PET-OMat-S (machine-learned potential) run on Co2Ni3Cu2 (R3m) finished: volume = 11.0 Å³/atom
HSE06@PBE run on scheelite zirconium germanate finished: theoretical band gap = 5.98 eV
PBEsol run on indium nitride (InN), at a (0001) biaxial strain of -1.5% finished: lattice constant a = 3.478 Å, lattice constant c = 5.794 Å [measured: unstrained InN (wurtzite, P63mc): a = 3.54 Å (298 K)]
r2SCAN run on ThSb (Fm-3m) finished: formation energy = -1.10 eV/atom